Computed values

orthorhombic TiHf2N in Immm, no. 71 by r2SCAN => lattice constant a 3.266 Å, lattice constant b 4.088 Å, lattice constant c 9.721 Å, density 10.72 g/cm³, mean distance to the nearest neighbour 2.135 Å
orthorhombic ZrZnO3 in Pnma, no. 62 by r2SCAN => lattice constant a 5.407 Å, lattice constant b 7.930 Å, lattice constant c 5.344 Å, density 5.931 g/cm³, mean distance to the nearest neighbour 2.019 Å
orthorhombic Zr3P2O3 in Cmcm, no. 63 by HSE06 => computed band gap 1.1 eV
GaPbIO6 in P312, -0.5% biaxial strain in the (0001) plane by MACE-MPA-0 (machine-learned potential) => volume 14 Å³/atom